{"compound": "TiN", "space_group": "Fm-3m, No. 225", "system": "step kink (step edge ∥ [010]) on the (100) surface, unreconstructed, from the vicinal (13 -1 3) surface with kinks 6.3 Å apart and terraces 9.1 Å wide, the sort of kink that has 0.5 more N atoms than the crystal and its terraces would have, for the N atom with 3 neighbours within 2.53 Å", "method": "DFT (PBEsol)", "outward relaxation perpendicular to the vicinal surface relative to the bulk-terminated position [Å]": -0.04, "average relative bond-length change Δd/d_bulk [%]": -7.1}
{"compound": "CuAl2(1 0 0) slab", "space_group": "I4/mcm, No. 140", "system": "C16 structure, 18.0 Å slab, relaxed in the 1×1 cell, a cut that shares one atomic plane's atoms between the two sides, with Al outermost on both sides, on one of the slab's two faces, for the Cu atom 1.66 Å below the outermost atom", "method": "r2SCAN meta-GGA", "outward displacement from the ideal bulk position [Å]": 0.06, "in-plane displacement from the bulk position [Å]": 0.03, "net Bader charge [e]": -1.68, "d_min(Cu-Cu) [Å]": 2.403}
{"compound": "ZrN(2 1 0) slab", "space_group": "Fm-3m, No. 225", "system": "15.4 Å slab, relaxed in the 1×1 cell, cut between atomic planes 1.03 Å apart, with Zr and N outermost on both sides, for the N atom 1.00 Å below the outermost atom", "method": "r2SCAN meta-GGA", "remark": "r2SCAN probably overstates the clean faces' magnetism", "outward displacement from the ideal bulk position [Å]": -0.01, "in-plane displacement from the bulk position [Å]": 0.09, "net Bader charge [e]": -1.84, "nearest N–Zr separation [Å]": 2.072}
{"compound": "W", "space_group": "Im-3m, No. 229", "system": "step edge parallel to [0-11] (vicinal tilt toward (100)) between (211) terraces, unreconstructed, one layer high, from the vicinal (12 5 5) surface with terraces 15.5 Å wide, for the W atom with 13 neighbours within 3.28 Å", "method": "DFT (PBEsol)", "outward relaxation perpendicular to the vicinal surface relative to the bulk-terminated position [Å]": 0.02, "average relative bond-length change Δd/d_bulk [%]": -0.6, "centre of the occupied d band (εd − EF) [eV]": -3.04}
{"compound": "ZnO", "space_group": "P63mc", "system": "(0001) surface, wurtzite structure, 20.9 Å slab, relaxed in the 1×1 cell, cut between atomic planes 1.98 Å apart, with Zn outermost on one side and O on the other, on the side cut with O outermost, for the Zn atom 0.32 Å below the outermost atom", "method": "r2SCAN meta-GGA", "remark": "may depend on the slab's thickness", "outward displacement from the ideal bulk position [Å]": 0.02, "in-plane displacement from the bulk position [Å]": 0.00, "net Bader charge [e]": 1.35, "nearest Zn–O separation [Å]": 1.898}
{"compound": "HfO2(1 0 1) slab", "space_group": "P2_1/c, No. 14", "system": "baddeleyite structure, axes a < b < c, β = 100°, 16.8 Å slab, relaxed in the 1×1 cell, cut between atomic planes 1.10 Å apart, with O outermost on both sides, for the O atom 0.40 Å below the outermost atom", "method": "r2SCAN meta-GGA", "outward displacement from the ideal bulk position [Å]": 0.32, "in-plane displacement from the bulk position [Å]": 0.28, "net Bader charge [e]": -1.27, "nearest O–Hf separation [Å]": 1.968}
{"compound": "Co", "space_group": "Fm-3m, No. 225", "system": "B-steps, running along a close-packed direction with triangular microfacets, on the (111) surface, unreconstructed, one layer high, from the vicinal (331) surface with terraces 5.0 Å wide, for the Co atom with 11 neighbours within 2.94 Å", "method": "DFT (PBEsol)", "outward relaxation perpendicular to the vicinal surface relative to the bulk-terminated position [Å]": 0.04, "average relative bond-length change Δd/d_bulk [%]": -0.4, "centre of the occupied d band (εd − EF) [eV]": -2.22, "site-resolved magnetic moment [μB]": 1.60}
{"compound": "IrO2(1 0 1) slab", "space_group": "P4_2/mnm, No. 136", "system": "rutile-type structure, 15.5 Å slab, relaxed in the 1×1 cell, cut between atomic planes 0.99 Å apart, with O outermost on both sides, for the Ir atom 0.76 Å below the outermost atom", "method": "r2SCAN meta-GGA", "outward displacement from the ideal bulk position [Å]": -0.03, "in-plane displacement from the bulk position [Å]": 0.12, "net Bader charge [e]": 1.73, "nearest Ir–O separation [Å]": 1.876}
{"compound": "IrSi(0 0 1) slab", "space_group": "Pnma, No. 62", "system": "MnP-type structure, axes b < a < c, 18.8 Å slab, relaxed in the 1×1 cell, cut between atomic planes 0.79 Å apart, with Si outermost on both sides, for the outermost Si atom", "method": "r2SCAN meta-GGA", "remark": "r2SCAN probably overstates the clean faces' magnetism", "outward displacement from the ideal bulk position [Å]": -0.20, "in-plane displacement from the bulk position [Å]": 0.20, "net Bader charge [e]": 1.00, "nearest Si–Ir separation [Å]": 2.394}
{"compound": "Al", "space_group": "Fm-3m, No. 225", "system": "step-edge kink (close-packed B step with triangular microfacets) on the (111) facet, unreconstructed, from the vicinal (13 15 7) surface with kinks 9.9 Å apart and terraces 8.2 Å wide, mean over the Al atoms with 9 neighbours within 3.41 Å", "method": "DFT (PBEsol)", "outward relaxation perpendicular to the vicinal surface relative to the bulk-terminated position [Å]": 0.00, "average relative bond-length change Δd/d_bulk [%]": -0.6}
{"compound": "NiAl", "space_group": "Pm-3m, No. 221", "system": "step kink (step edge ∥ [1-11]) on the (110) surface, unreconstructed, from the vicinal (6 5 -2) surface with kinks 8.3 Å apart and terraces 7.7 Å wide, the sort of kink that has 0.5 fewer Al atoms than the crystal and its terraces would have, for the Al atom with 12 neighbours within 2.98 Å", "method": "DFT (PBEsol)", "outward relaxation perpendicular to the vicinal surface relative to the bulk-terminated position [Å]": 0.15, "average relative bond-length change Δd/d_bulk [%]": 0.8}
{"compound": "TiSi(0 1 0) slab", "space_group": "Pnma, No. 62", "system": "FeB-type structure, axes b < c < a, 18.2 Å slab, relaxed in the 1×1 cell, cut between atomic planes 1.82 Å apart, with Ti and Si outermost on both sides, for the outermost Si atom", "method": "r2SCAN meta-GGA", "outward displacement from the ideal bulk position [Å]": 0.09, "in-plane displacement from the bulk position [Å]": 0.18, "net Bader charge [e]": -1.09, "d_min(Si-Si) [Å]": 2.366}